Computed values

Li₂CdSiTe₄ (space group I-42m) by G0W0@r²SCAN (with r²SCAN's spin-orbit coupling added) -> theoretical least direct gap by G0W0 with spin-orbit coupling 2.39 eV, theoretical excess of the least direct gap over the band gap by G0W0 with spin-orbit coupling 0.00 eV